Computed values

With r2SCAN+rVV10, we obtain for the reaction RuO4 → RuO3* + O* at a full inhibitor layer of pivalic acid (bound by tBuCOOH → C5H9O2* + ½ H2; 3.8 per nm²) on clean Ru(0001) (cell footprint 1.57 nm²) (remark: not checked against measurements; the inhibitors move aside, over an unknown barrier) an adsorbed-product state energy with respect to the isolated reactants of -5.74 eV.